First-principles data

At the LDA level, cubic F$_6$LiTa (No. 225) (at the lattice parameters of LiVF$_6$) shows a calculated E$_{gap}$ of 6.4 eV.
According to r²SCAN, trigonal SSe$_3$Zn$_4$ (No. 156) (6 GPa) has a calculated E$_{gap}$ of 2.3 eV.
According to B1WC, monoclinic Ge$_2$S$_3$Se (No. 6) (+1% (100) biaxial strain) has a calculated E$_{gap}$ of 1.0 eV.
According to HSEsol, TaNi5Al4 (P4/mmm) has a calculated E$_{gap}$ of 0.0 eV.
According to r²SCAN, tetragonal FSTb (No. 129) has a calculated E$_{gap}$ of 0.0 eV.
According to LDA, cubic C$_4$Cd$_3$Mg$_5$ (No. 215) (remark: doubtful: the gap is so narrow that the bands may be crossed or inverted) has a calculated E$_{gap}$ of 0.1 eV.
According to evGW0@r2SCAN, trigonal F$_6$Mg$_2$Sr (No. 162) has a calculated E$_{gap}$ of 11.9 eV.
According to PBEsol, monoclinic GeLi$_2$Se$_4$Th (No. 10) has a calculated E$_{gap}$ of 0.9 eV.